DFT results

orthorhombic SiS2 (100) by r²SCAN+rVV10 => surface energy per unit area 0.11 J/m²